Crystal, Space group, System, Theory, Remark, Result
baddeleyite (ZrO2), -, "Pb_{Zr} defect, q = -1, S = 1/2, approximately C1 symmetry", DD-PBE0 on HSE06 geometries, this charge is never the stable one, summed spin population Σρ(O) 0.62 electrons; summed spin population Σρ(Pb) 0.33 electrons; summed spin population Σρ(Zr) 0.05 electrons
cubic Y2O3, #206, "Zn_{Y} defect, defect charge 0, S = 1/2, Y position (6 × O, d_avg = 2.28 Å), ~C1 point symmetry", r2SCAN on HSE06 geometries, "a lower, rearranged state exists", summed spin population Σρ(O) 1.03 electrons; summed spin population Σρ(Y) -0.03 electrons; summed spin population Σρ(Zn) 0.00 electrons
anatase (TiO2), -, "Ti-site vanadium, charge state 0, total spin 1/2, point group approx. Cs", HSE06, -, summed spin population Σρ(O) 0.00 electrons; summed spin population Σρ(Ti) 0.03 electrons; summed spin population Σρ(V) 0.97 electrons
tetragonal TiSrO3, -, "Ti-site vanadium, q = 0, S = 1/2, approximately C1 symmetry", PBEsol on HSE06 geometries, some of the distortion may be the host's own, summed spin population Σρ(O) 0.04 electrons; summed spin population Σρ(Sr) 0.01 electrons; summed spin population Σρ(Ti) 0.22 electrons; summed spin population Σρ(V) 0.73 electrons